Computed values

Mg2Sn5S5Se2 in #160, under biaxial strain of -2.4% in the (10-10) plane by r2SCAN => lattice parameter along the a axis 4.068 Å, length of lattice vector c 68.50 Å, density 4.993 g/cc, average nearest-neighbor distance 2.787 Å, smallest first-neighbour distance of tin 2.839 Å, distance from tin to the furthest atom in its first coordination sphere 2.950 Å
MgZn3Se4 in Cm by HSE06 => density 4.644 g/cc, average nearest-neighbor distance 2.480 Å, lattice parameter along the a axis 15.09 Å, b 4.073 Å, length of lattice vector c 7.059 Å, lattice angle β of the conventional cell 117.8 °
YSbO4 in #141 by MACE-MPA-0 (machine-learned potential) => mean atomic volume 15 A^3/atom
Hf3MnPd12 in #123, shear strain of +4.5% between the [001] and [110] directions by PBEsol (remark: doubtful: the result may have an error that comes from the set-up or the analysis) => max. atomic spin moment m_s 4.000 Bohr magnetons
Ir2Co7Ni in #156, at 10 GPa by PBEsol => magnetic moment 1.2 μ_B/atom
Ti4Co3IrAs4 in #215 by PBEsol => median optical transition energy 3.185 eV
Pd2Si in P-62m, -0.75% uniaxial strain along [11-20] by HSE06 => D(E) averaged from about 0.2 eV below to about 0.2 eV above E_F 0.164 states/eV per atom, E_strain 0.265 meV per atom, uniaxial stress (tension positive) -0.829 GPa
Sn3SeTe2 in #139, at 3 GPa by r2SCAN => mean atomic volume 29 A^3/atom
TiFeIr6 in #187 by SevenNet-0 (machine-learned potential) (remark: not the ground state) => K_0 299 GPa
HfZrTiN2 in #8 by MACE-MPA-0 (machine-learned potential) => formation energy from the elements -1.5 eV per atom
Ga6Se5S in P3m1 by PET-OMAD-S+D3(BJ) (machine-learned potential) => elastic stiffness constant C44 14.78 GPa, Poisson's ratio (Hill) 0.250
Ni4AgCu in #38 by r2SCAN => formation energy from the elements 0.2 eV per atom